With r2SCAN+D3(BJ), we obtain for Ga₃InCd₂S₈ (C2, #5) (remark: doubtful: it includes the strain energy of another functional's geometry) an energy of mixing from CdIn2S4 and CdGa2S4 in the Ama2 structure of -12.54 meV/atom.